Simulation summary

| crystal | case | functional | remark | result |
|---|---|---|---|---|
| gaseous ZnH(NiPr2) | name: (diisopropylamido)hydridozinc | G0W0@ωB97X-D3(BJ)//ωB97X-D3(BJ) | not checked against measurements | ionisation energy of occupied level 8, counted from the highest, degenerate levels grouped 12.6 eV; ionisation energy of occupied level 9, counted from the highest, degenerate levels grouped 13.7 eV; ionisation energy of occupied level 10, counted from the highest, degenerate levels grouped 13.8 eV; ionisation energy of occupied level 11, counted from the highest, degenerate levels grouped 14.2 eV; ionisation energy of occupied level 12, counted from the highest, degenerate levels grouped 14.2 eV; ionisation energy of occupied level 13, counted from the highest, degenerate levels grouped 14.5 eV |
| gaseous SnCl2(NH2)2 | name: diamidodichlorotin | G0W0@ωB97X-D3(BJ)//ωB97X-D3(BJ) | not checked against measurements | ionisation energy of occupied level 8, counted from the highest, degenerate levels grouped 17.0 eV; ionisation energy of occupied level 9, counted from the highest, degenerate levels grouped 17.3 eV; ionisation energy of occupied level 10, counted from the highest, degenerate levels grouped 24.6 eV; ionisation energy of occupied level 11, counted from the highest, degenerate levels grouped 25.1 eV; ionisation energy of occupied level 12, counted from the highest, degenerate levels grouped 26.8 eV; ionisation energy of occupied level 13, counted from the highest, degenerate levels grouped 27.1 eV |
| gaseous In(MeCp)Me2 | name: dimethyl(methylcyclopentadienyl)indium | G0W0@ωB97X-D3(BJ)//ωB97X-D3(BJ) | not checked against measurements | ionisation energy of occupied level 8, counted from the highest, degenerate levels grouped 13.7 eV; ionisation energy of occupied level 9, counted from the highest, degenerate levels grouped 14.3 eV; ionisation energy of occupied level 10, counted from the highest, degenerate levels grouped 14.4 eV; ionisation energy of occupied level 11, counted from the highest, degenerate levels grouped 16.3 eV; ionisation energy of occupied level 12, counted from the highest, degenerate levels grouped 17.1 eV; ionisation energy of occupied level 13, counted from the highest, degenerate levels grouped 17.6 eV |
| gaseous Al(EtCp) | name: (ethylcyclopentadienyl)aluminium | G0W0@ωB97X-D3(BJ)//ωB97X-D3(BJ) | not checked against measurements | ionisation energy of occupied level 8, counted from the highest, degenerate levels grouped 14.5 eV; ionisation energy of occupied level 9, counted from the highest, degenerate levels grouped 14.7 eV; ionisation energy of occupied level 10, counted from the highest, degenerate levels grouped 15.5 eV; ionisation energy of occupied level 11, counted from the highest, degenerate levels grouped 16.9 eV; ionisation energy of occupied level 12, counted from the highest, degenerate levels grouped 17.8 eV; ionisation energy of occupied level 13, counted from the highest, degenerate levels grouped 18.2 eV |
| gaseous SnMe3(vinyl) | name: trimethyl(vinyl)tin | G0W0@ωB97X-D3(BJ)//ωB97X-D3(BJ) | not checked against measurements | ionisation energy of occupied level 8, counted from the highest, degenerate levels grouped 15.8 eV; ionisation energy of occupied level 9, counted from the highest, degenerate levels grouped 18.7 eV; ionisation energy of occupied level 10, counted from the highest, degenerate levels grouped 21.8 eV; ionisation energy of occupied level 11, counted from the highest, degenerate levels grouped 22.3 eV; ionisation energy of occupied level 12, counted from the highest, degenerate levels grouped 23.8 eV |
| gaseous InCl2(OSiMe3) | name: dichloro(trimethylsiloxo)indium | G0W0@ωB97X-D3(BJ)//ωB97X-D3(BJ) | not checked against measurements | ionisation energy of occupied level 8, counted from the highest, degenerate levels grouped 14.1 eV; ionisation energy of occupied level 9, counted from the highest, degenerate levels grouped 14.6 eV; ionisation energy of occupied level 10, counted from the highest, degenerate levels grouped 15.0 eV; ionisation energy of occupied level 11, counted from the highest, degenerate levels grouped 16.5 eV; ionisation energy of occupied level 12, counted from the highest, degenerate levels grouped 22.2 eV; ionisation energy of occupied level 13, counted from the highest, degenerate levels grouped 23.0 eV |